formula & system & method & remark & bulk-to-segregation-site energy difference for the solute, substitutional in bulk RuAl as reference (negative = exothermic segregation) [eV] \\
\hline
Σ3 (112)[1$\bar{1}$0] symmetric tilt CSL boundary in CsCl-type RuAl with Al substituted by Mo & replacing the most tightly squeezed aluminum atom, one solute atom for every 0.87 nm² & r2SCAN & not checked against measurements; the host has moments that may be an artifact & 0.09 \\